compound  space group  system  theory  remark  substitution energy [eV]
TiNb$_6$Ga  Amm2  Ta incorporated on the Ti sublattice (TaTi), 1 of 4 replaced  r²SCAN  -  0.17
4H-niobium diselenide  -  Hf incorporated on the Nb sublattice (HfNb) (site 3 of 3), 1 of 12 replaced  HSE06+D3(BJ)  doubtful: it includes the strain energy of another functional's geometry  -0.67
MgAu$_7$Al$_2$  Fmmm  Ag incorporated on the Au sublattice (AgAu) (11-fold site), 1 of 21 replaced  PET-OMat-S (machine-learned potential)  -  0.37
Na$_3$AlF$_6$ (sodium hexafluoroaluminate)  P2$_1$/c  Ge incorporated on the Al sublattice (GeAl), 1 of 4 replaced  PET-OMat-S (machine-learned potential)  -  6.28
W$_3$Ga  Pm-3n  Al incorporated on the Ga sublattice (AlGa), 1 of 8 replaced  GGA-PBEsol  -  -0.43
Cr3Si-type Nb$_3$Pt  -  Y incorporated on the Nb sublattice (YNb), 1 of 24 replaced  GGA-PBEsol  -  0.69
LiAuP$_2$  C2/m  Zn incorporated on the Au sublattice (ZnAu), 1 of 12 replaced  r2SCAN+SOC  doubtful: it includes the strain energy of another functional's geometry  0.71
CoAlSi  F-43m  Ga incorporated on the Co sublattice (GaCo), 1 of 8 replaced  r²SCAN  -  0.69